The (11-20) surface plane of GeSiC (space group P3m1) (6.6 Å thick layer) was studied in GGA-PBEsol, where its average distance from each atom to its closest neighbor equals 1.958 Å, its slab thickness between the outermost nuclei equals 6.692 Å and its smallest interatomic separation equals 1.818 Å.
An atomically thin sheet of ordered Mg<sub>0.5</sub>Cd<sub>0.5</sub>Cl<sub>2</sub> (space group C2/m) (2-layer slab) was studied in PBE+D3(BJ), where its average distance from each atom to its closest neighbor equals 2.540 Å, its thickness excluding van der Waals radii equals 8.776 Å and its mean layer spacing equals 5.895 Å.